DFT results

With r2SCAN on r2SCAN+rVV10 geometries, we obtain for reacted O2 (turned into HO2 (with H from the slab, on Si)) on α-cristobalite SiO2(101) (Si-H density 4.9 nm⁻²) (adsorption density 0.61 nm⁻²) (remark: other products may be lower) an adsorption-induced vacuum level shift ΔE_vac (relative to the surface without adsorbate) of 0.16 eV.
With r2SCAN on r2SCAN+rVV10 geometries, we obtain for adsorbed atomic O on ZnO(0001) (wurtzite, hydroxylated, 5.6 bridging OH/nm²) (adsorption density 0.92 nm⁻²) (remark: the slab has an unscreened polarization field; a bond of the surface opens) an adsorption-induced vacuum level shift ΔE_vac (relative to the surface without adsorbate) of 0.82 eV.
With r2SCAN on r2SCAN+rVV10 geometries, we obtain for intact adsorbed O3 on pristine monoclinic HfO2(001) (adsorption density 0.95 nm⁻²) (remark: the surface is metastable, as it has a lower form; at best metastable, as a reacted form is lower; a bond of the surface opens) an adsorption-induced vacuum level shift ΔE_vac (relative to the surface without adsorbate) of 0.33 eV.